According to DFT-HSE06, the (1 0 0) face of C5A3 (Ca5Al6O14) (terminated by 2 O over CaAl, from the bulk band edges) has an electron affinity of 0.2 eV.
At the r2SCAN+rVV10 with HSE06 band edges level, a F substitutional on Se in triclinic P6 Rb4 Se18 Th2 in P-1 (Wyckoff 2i, x = 0.27, y = 0.03, z = 0.98, growth conditions giving the defect its lowest formation energy) shows a formation energy with Fermi level at valence band top (charge +1) of 0.42 eV and a formation energy with Fermi level at valence band top (charge -1) of 3.05 eV.
According to DFT-r2SCAN, the (0 1 0) face of orthorhombic Au1 Gd1 in Cmcm (terminated by Gd over Au) has a moment within spheres of topmost atoms (Gd) of 7.17 μB.
According to DFT-r2SCAN, the (0 1 0) face of orthorhombic Cl1 O8 Si2 Y3 in Pnma (terminated by O over YO, from the bulk band edges) has an electron affinity of 2.5 eV.